Compound	System	Theory	Remark	Result
(Be, Sn)-codoped w-GaN with Be on 4.17% and Sn on 4.17% of cation sites	zero stress, one Ga44Be2Sn2N48 special quasirandom structure (SQS), single-domain	PBEsol	not checked against measurements	elastic constant C11 338 GPa; elastic constant C12 125 GPa; elastic constant C13 92 GPa; elastic constant C33 374 GPa; elastic constant C44 90 GPa
HfO2 in the polar orthorhombic Pca2_1 structure with Y replacing 12.5% and Ti replacing 6.25% of the cations, charge-balanced by vacancies on 3.12% of the O sites	zero external stress, one Hf26Y4Ti2O62 SQS supercell, one domain, index 1 for the long axis and 3 for the polar axis, pointing along P relative to fluorite	r2SCAN+rVV10	not checked against measurements; the polar phase is strongly distorted	elastic constant C11 369 GPa; elastic constant C22 401 GPa; elastic constant C33 403 GPa; elastic constant C23 133 GPa; elastic constant C13 114 GPa; elastic constant C12 148 GPa
wurtzite AlN alloyed with Y at 8.33% of the cation sites	zero stress, one Al44Y4N48 special quasirandom structure (SQS), single-domain	LDA	not checked against measurements	elastic constant C11 349 GPa; elastic constant C12 146 GPa; elastic constant C13 121 GPa; elastic constant C33 315 GPa; elastic constant C44 104 GPa
(Ca, Hf)-codoped w-AlN with Ca on 8.33% and Hf on 8.33% of cation sites	zero stress, one Al40Ca4Hf4N48 special quasirandom structure (SQS), single-domain	LDA	not checked against measurements	elastic constant C11 324 GPa; elastic constant C12 143 GPa; elastic constant C13 123 GPa; elastic constant C33 276 GPa; elastic constant C44 97 GPa
polar orthorhombic (Pca21) HfO2 with Ca on 6.25% of the cation sites and Mo on 6.25% of the cation sites	stress-free, one quasi-random Hf28Ca2Mo2O64 cell, single domain, axis 1 the long one and 3 along the polarization as counted from fluorite	r2SCAN	not checked against measurements	elastic constant C11 308 GPa; elastic constant C22 374 GPa; elastic constant C33 375 GPa; elastic constant C23 118 GPa; elastic constant C13 87 GPa; elastic constant C12 112 GPa
wurtzite AlN alloyed with Lu at 8.33% of the cation sites	(0001) film, εxx = εyy = +1%, single SQS cell (Al44Lu4N48), single ferroelectric domain	r2SCAN	not checked against measurements	elastic constant C11 351 GPa; elastic constant C12 127 GPa; elastic constant C13 112 GPa; elastic constant C33 306 GPa; elastic constant C44 117 GPa
cation-deficient wurtzite AlN with 2.08% of cation sites vacant to compensate Hf on 6.25% of cation sites	(0001) film, εxx = εyy = -2%, single SQS cell (Al44Hf3N48), single ferroelectric domain	r2SCAN	not checked against measurements	elastic constant C11 402 GPa; elastic constant C12 165 GPa; elastic constant C13 112 GPa; elastic constant C33 385 GPa; elastic constant C44 102 GPa
Hf0.5Zr0.5O2 in the polar orthorhombic Pca2_1 structure with La replacing 3.12% and Sc replacing 3.12% of the cations, charge-balanced by vacancies on 1.56% of the O sites	zero external stress, one Hf15Zr15LaScO63 SQS supercell, one domain, index 1 for the long axis and 3 for the polar axis, pointing along P relative to fluorite	HSE06	not checked against measurements	elastic constant C11 350 GPa; elastic constant C22 387 GPa; elastic constant C33 388 GPa; elastic constant C23 124 GPa; elastic constant C13 102 GPa; elastic constant C12 133 GPa
polar orthorhombic HfO2 (space group 29) with a cation-site Ce fraction of 12.5%	(001) thin film under +2% epitaxial strain, equal biaxial, one Hf28Ce4O64 SQS supercell, single-domain, Cartesian 1 along the longest lattice vector of the polar cell, 3 along +P with fluorite as the zero of polarization	r2SCAN+rVV10	not checked against measurements	elastic constant C11 247 GPa; elastic constant C22 367 GPa; elastic constant C33 347 GPa; elastic constant C23 116 GPa; elastic constant C13 74 GPa; elastic constant C12 83 GPa
wurtzite GaN alloyed with Y at 8.33% of the cation sites	(0001) film, εxx = εyy = -3%, single SQS cell (Ga44Y4N48), single ferroelectric domain	PBEsol	not checked against measurements	elastic constant C11 339 GPa; elastic constant C12 162 GPa; elastic constant C13 120 GPa; elastic constant C33 372 GPa; elastic constant C44 71 GPa
wurtzite AlN:Sc with 16.7% cation substitution and Sc columns running along the c axis	fully relaxed Al40Sc8N48 supercell, single-domain	r2SCAN+rVV10	-	elastic constant C11 354 GPa; elastic constant C12 151 GPa; elastic constant C13 122 GPa; elastic constant C33 299 GPa; elastic constant C44 112 GPa
wurtzite polymorph of GaN with As substituting for 8.33 of every 100 anions	fully relaxed Ga48N44As4 supercell, single-domain	PBEsol	not checked against measurements	elastic constant C11 307 GPa; elastic constant C12 115 GPa; elastic constant C13 84 GPa; elastic constant C33 346 GPa; elastic constant C44 82 GPa
polar orthorhombic Hf0.5Zr0.5O2 (space group 29) with a cation-site Ce fraction of 3.12%	zero external stress, one Zr16Hf15CeO64 SQS supercell, one domain, index 1 for the long axis and 3 for the polar axis, pointing along P relative to fluorite	HSE06	not checked against measurements	elastic constant C11 360 GPa; elastic constant C22 411 GPa; elastic constant C33 402 GPa; elastic constant C23 133 GPa; elastic constant C13 105 GPa; elastic constant C12 140 GPa
wurtzite Al0.67Sc0.33N alloyed with Ga at 16.7% of the cation sites	zero stress, one Al24Sc16Ga8N48 special quasirandom structure (SQS), single-domain	r2SCAN+rVV10	not checked against measurements	elastic constant C11 306 GPa; elastic constant C12 150 GPa; elastic constant C13 132 GPa; elastic constant C33 217 GPa; elastic constant C44 96 GPa